formula & space group & theory & CIE L* & a* & CIELAB yellow-blue coordinate b* & colour coordinate C* (CIELAB) \\
\hline
Ag$_{2}$Ba$_{4}$Rh & C2/m & DFT (r2SCAN) & 75 & 0.00 & 0.00 & 0.00 \\
BaNi6B4 & P-3m1 & DFT (r2SCAN) & 74 & -1 & 6 & 6 \\